Computed values

| Formula | Symmetry | System | Method | Remark | Defect formation energy [eV] |
|---|---|---|---|---|---|
| rhombohedral ordered Y2AgIn0.5Ga0.5 | R-3m, rhombohedral | neutral antisite gallium on the yttrium sublattice (14-fold site), 32-atom cell, from the pure elements | DFT-r2SCAN | - | 1.10 |
| BaSrPdAl | R3m | neutral Pd vacancy, 28-atom cell, from the pure elements | DFT-r2SCAN | - | 2.22 |
| tetragonal ordered Sr0.5Ca0.5RuGe | P4mm, tetragonal | neutral calcium vacancy defect, 24-atom cell, from the pure elements | DFT-r2SCAN | - | 2.38 |
| La8Bi3Te4Se | R-3m | neutral Se-on-Te antisite (site 1 of 2), 32-atom cell, from the pure elements | DFT-r2SCAN | - | -0.38 |
| trigonal Fe2 O9 Sn1 Sr3 | P-3, trigonal | neutral antisite tin on the iron sublattice, 45-atom cell, from the pure elements | DFT-HSE06 | doubtful: it includes the strain energy of another functional's geometry | -0.72 |
| cubic In3 Sn1 | Pm-3m, cubic | neutral antisite tin on the indium sublattice, 32-atom cell, In-rich | DFT (LDA) | doubtful: it includes the strain energy of another functional's geometry | -0.23 |
| trigonal Al1 C1 N1 Nb1 | P3m1, trigonal | neutral aluminum vacancy defect, 36-atom cell, from the pure elements | DFT-PBEsol | - | 2.54 |
| monoclinic Ba5 La1 O6 | C2/m, monoclinic | neutral barium vacancy defect (site 3 of 3), 36-atom cell, from the pure elements | DFT-r2SCAN | - | 1.15 |
| tetragonal Sb1 Sc1 Sr1 | I4/mmm, tetragonal | neutral antimony vacancy defect, 30-atom cell, from the pure elements | rev-vdW-DF2 | doubtful: it includes the strain energy of another functional's geometry | 3.97 |
| tetragonal Cu8 P1 | I4/mmm, tetragonal | neutral copper vacancy defect (next to 11 Cu and 1 P), 27-atom cell, P-rich | DFT-r2SCAN | - | 1.02 |
| orthorhombic ordered Zr0.75Ti0.25N | Cmmm, orthorhombic | neutral nitrogen vacancy defect (next to 1 Ti and 5 Zr), 32-atom cell, from the pure elements | DFT (LDA) | doubtful: it includes the strain energy of another functional's geometry | 4.00 |
| tetragonal Hg2 Te7 Zn5 | I-4m2, tetragonal | neutral native tellurium interstitial, 28-atom cell, from the pure elements | DFT-PBEsol | - | 1.31 |
| monoclinic Au1 Na1 O8 S2 | P21/c, monoclinic | neutral sodium vacancy defect, 48-atom cell, from the pure elements | DFT-PBEsol | - | 5.59 |
| hexagonal Ag1 F2 Na1 | P63/mmc, hexagonal | neutral antisite sodium on the silver sublattice, 32-atom cell, from the pure elements | WC | doubtful: it includes the strain energy of another functional's geometry | -3.49 |
| monoclinic Mo3 W4 | C2/m, monoclinic | neutral tungsten vacancy defect (site 1 of 2), 28-atom cell, Mo-rich | r²SCAN+D3(BJ)+SOC | doubtful: it includes the strain energy of another functional's geometry | 3.95 |
| tetragonal Ag1 Au1 Pd1 Y1 | I-4m2, tetragonal | neutral antisite yttrium on the silver sublattice, 32-atom cell, from the pure elements | PET-OMAD-S (machine-learned potential) | - | 0.51 |
| hexagonal ordered Hf0.5Zr0.5Sb0.5As0.5 | P-6m2, hexagonal | neutral arsenic vacancy defect, 32-atom cell, from the pure elements | DFT-PBEsol | - | 4.36 |
| triclinic Al1 C4 Nb2 Ti1 | P-1, triclinic | neutral titanium vacancy defect, 32-atom cell, from the pure elements | DFT-r2SCAN | - | 7.66 |
| tetragonal Al1 Cu1 V1 | I4mm, tetragonal | neutral antisite vanadium on the aluminum sublattice, 27-atom cell, from the pure elements | OFR2 | doubtful: it includes the strain energy of another functional's geometry | 0.89 |
| monoclinic B1 La2 Pd6 Sn1 | C2/m, monoclinic | neutral native tin interstitial, 30-atom cell, from the pure elements | PET-OMAD-S (machine-learned potential) | - | 0.04 |
| tetragonal Ba1 O8 Ta5 | P4/m, tetragonal | neutral nitrogen interstitial defect, 28-atom cell, from the pure elements | SevenNet-l3i5 (machine-learned potential) | - | -0.27 |
| trigonal zinc telluride (ZnTe) | P-3m1, trigonal | neutral antisite tellurium on the zinc sublattice, 36-atom cell, Zn-rich | DFT (LDA) | doubtful: it includes the strain energy of another functional's geometry | 2.86 |
| tetragonal Ga1 Sr1 Y1 | P4/nmm, tetragonal | neutral hydrogen interstitial defect, 24-atom cell, from the pure elements | DFT-r2SCAN | doubtful: the cells may differ in a second way, such as a distortion that only some of them made, so their differences needn't come from the stated change | -0.39 |
| orthorhombic Cu5 Pt5 Y2 | Pmmm, orthorhombic | neutral hydrogen interstitial defect, 24-atom cell, from the pure elements | DFT-r2SCAN | - | 0.29 |